Simulation summary

KNa5H4F2 (Cm) by RPA@r²SCAN => energy of mixing from K3H2F and Na3H2F in the P-3m1 structure 19.76 meV/atom